- H4CuO2Cl2 [No. 12]: HSE03 (remark: not the ground state) net moment 0.1 μB per atom
- intermetallic Ru3Rh [No. 25]: GGA-PBEsol volume 13 Å³ per atom
- ordered Hf0.75Zr0.25O2 [No. 111], (001) in-plane biaxial strain of -0.75%: r²SCAN (remark: doubtful) hole mass (harmonic mean over directions) 1.300 m_e
- PtCo2Si3 (platinum cobalt silicide) [No. 123]: r²SCAN density of states within about 0.2 eV of the Fermi level 0.335 states/eV per atom, spin polarisation near the Fermi level -31.93 %, largest spin moment on one atom 0.788 μB
- BiPb2TaO6 [Fm-3m]: GGA-PBE volume 16 Å³ per atom
- MoReSn2S8 (molybdenum rhenium tin sulfide) [No. 156], (0001) in-plane biaxial strain of -1%: PBE+D3(BJ) strain normal to the (0001) plane 0.340 %
- ordered GaTe0.5Se0.5 [No. 164], +3.6% (0001) biaxial strain, out-of-plane dimension fixed: PBE+D3(BJ) lowest optical phonon at the zone centre (negative if imaginary) 10.52 cm⁻¹
- KCdMn2F7 (potassium cadmium manganese fluoride) [No. 74]: PBE+U energy of formation -2.8 eV per atom